{"formula": "KCu2VCl8", "sg": "P-1", "xc": "r2SCAN+rVV10", "mean atomic volume [Å³/atom]": 23.9}
{"formula": "SrAu2GeSe4", "sg": "I222", "xc": "DFT-HSE06", "calculated min. direct gap [eV]": 1.14, "calculated electronic band gap Eg with SOC included [eV]": 1.11, "calculated direct band gap with SOC [eV]": 1.11}
{"formula": "ZrMnAl", "sg": "Imma", "xc": "DFT-r2SCAN", "local magnetic moment on Zr [μ_B]": -0.66, "local magnetic moment on Mn [μ_B]": 3.42, "local magnetic moment on Al [μ_B]": -0.05}
{"formula": "ZnInF3", "sg": "Pm-3m", "xc": "DFT-r2SCAN", "electron effective mass [m0]": 0.48}
{"formula": "Ni(BF4)F", "sg": "C2/c", "xc": "r2SCAN+U", "maximum spin moment within an atomic sphere [μ_B]": 1.74, "average spin splitting in the highest 1 eV of occupied states [eV]": 0.012, "avg. spin splitting (CBM to CBM + 1 eV) [eV]": 0.024, "ΔE (lowest non-altermagnetic order minus lowest altermagnetic order) [meV per magnetic atom]": 0.1}
{"formula": "NiMn2I6", "sg": "C2/m", "xc": "DFT-HSE06", "calculated min. direct gap [eV]": 2.33, "calculated electronic band gap Eg with SOC included [eV]": 2.17}
{"formula": "CoMoO3(SeO3)·H2O", "sg": "P-1", "xc": "r2SCAN+U", "ΔE_hull [meV/atom]": 0.0, "mass per unit volume [g/cc]": 4.26}
{"formula": "Ti3CBi", "sg": "Cmcm", "xc": "DFT-r2SCAN", "mean atomic volume [Å³/atom]": 16.2}
{"formula": "NaHg2O2I", "sg": "P6222", "xc": "DFT-r2SCAN", "splitting of the top two valence bands [eV]": 0.05}
{"formula": "Sc3Cu2Zn3", "sg": "P-62m", "xc": "DFT-r2SCAN", "imaginary part of the interband dielectric function at 3 eV": 7.3, "imaginary part of the interband dielectric function at 5 eV": 9.2}
{"formula": "Sr2Au2Al", "sg": "C2/m", "xc": "DFT-r2SCAN", "imaginary part of the interband dielectric function at 3 eV": 5.8, "imaginary part of the interband dielectric function at 5 eV": 4.5}
{"formula": "RuPt6Zn", "sg": "P4/mmm", "xc": "DFT-r2SCAN", "calculated electronic band gap Eg with SOC included [eV]": 0.00}
{"formula": "cubic LaTiO3", "sg": "Pm-3m", "xc": "r2SCAN+U", "lanthanum 5d occupation number per atom": 1.1, "mean energy of the filled lanthanum 5d states measured from the Fermi level [eV]": -6.41, "lanthanum 4f occupation number per atom": 0.3, "mean energy of the filled lanthanum 4f states measured from the Fermi level [eV]": -3.75, "titanium 3d occupation number per atom": 2.1, "mean energy of the filled titanium 3d states measured from the Fermi level [eV]": -5.06}
{"formula": "Ta2VFe5B2", "sg": "P4/mbm", "xc": "DFT-r2SCAN", "mean atomic volume [Å³/atom]": 10.9}
{"formula": "ScZrSe3", "sg": "C2/m", "xc": "DFT-r2SCAN", "ε1 at 633 nm": 7.2, "imaginary part of the relative permittivity at 633 nm": 2.6}
{"formula": "Ca2PdGa3", "sg": "Cm", "xc": "DFT-r2SCAN", "shortest Pd–Ga bond length [Å]": 2.56, "nearest-neighbour spacing d(Ga–Ga) [Å]": 2.60, "shortest Ca–Ga bond length [Å]": 3.04, "shortest Ca–Pd bond length [Å]": 3.07}